Calculated properties

[transition-state theory on rev-vdW-DF2//r2SCAN+rVV10] amorphous SiO2 surface with an OH density of 4.1 nm⁻², reaction O-H* + MoO2Cl2 → O-MoO2Cl* + HCl at a full inhibitor layer of HCOOH (bound by HCOOH + OH* → CHO2* + H2O; 4.1 per nm²), less one molecule per cell,, 1.45 nm² cell, gas at 10 Pa (remark: not checked against measurements; one patch of a glass that a learned potential made; the slab has a lower form; with estimated vibrations): Arrhenius activation energy of the reaction from the adsorbed state (400 °C) = 1.30 eV, log10 of the rate constant of the reaction from the adsorbed state in s⁻¹ (400 °C) = 3.5, log10 of the reverse rate constant in s⁻¹ (400 °C) = 9.3, Arrhenius activation energy of desorption of the gaseous product (400 °C) = 0.37 eV, log10 of the rate constant of desorption of the gaseous product in s⁻¹ (400 °C) = 13.0, log10 of the reaction probability per collision (400 °C) = -8.2
[transition-state theory on rev-vdW-DF2//r2SCAN+rVV10] amorphous Si3N4 surface with 4.3 NH2 nm⁻² and 4.3 NH nm⁻², reaction [C4H10O3Si]H* + Ru(EtCp)2 → [C4H10O3Si]Ru(EtCp)* + EtCpH (Ru(EtCp)2 = bis(ethylcyclopentadienyl)ruthenium) at a full inhibitor layer of butyltrihydroxysilane (bound by Si(nBu)(OH)3 + NH2* → SiC4H11O3* + NH3; 3.4 per nm²), less one molecule per cell,, 1.16 nm² cell, gas at 10 Pa (remark: not checked against measurements; its edge-sharing tetrahedra may be unusually reactive; one patch of a glass that a learned potential made; the reference layer relaxed to a lower form; the slab has a lower form; with estimated vibrations): Arrhenius activation energy of the reaction from the adsorbed state (250 °C) = 2.10 eV, log10 of the rate constant of the reaction from the adsorbed state in s⁻¹ (250 °C) = -7.3, log10 of the reverse rate constant in s⁻¹ (250 °C) = 4.9, Arrhenius activation energy of desorption of the gaseous product (250 °C) = 1.71 eV, log10 of the rate constant of desorption of the gaseous product in s⁻¹ (250 °C) = 2.0, log10 of the forward rate per site in s⁻¹, ignoring the reverse reaction (250 °C) = -11.0
[transition-state theory on optB88-vdW//r2SCAN+rVV10] clean W(110) surface, reaction WCl5 → WCl4* + Cl* at a full inhibitor layer of butanethiol (bound by BuSH → C4H9* + S* + ½ H2; 2.7 per nm²), 1.48 nm² cell, gas at 10 Pa (remark: not checked against measurements; from a constrained structure, not a true saddle; the adsorbed precursor is ionized, so this holds only at about one per cell; the inhibitors move aside, over an unknown barrier; the rate leaves out the wait in a deeper state, so may be far too fast; the top may be a constrained point on the way into the layer; with estimated vibrations): Arrhenius activation energy of the reaction from the adsorbed state (400 °C) = 0.39 eV, log10 of the rate constant of the reaction from the adsorbed state in s⁻¹ (400 °C) = 9.3, log10 of the forward rate per site in s⁻¹, ignoring the reverse reaction (400 °C) = 4.0